{"compound": "L12 NiAu3", "space_group": "Pm-3m", "method": "EAM (force field)", "remark": "without LO-TO splitting", "highest zone-center phonon frequency [cm⁻¹]": 156}
{"compound": "Ba4N2BrI", "space_group": "R-3m", "method": "SCAN", "formation energy [eV per atom]": -1.43}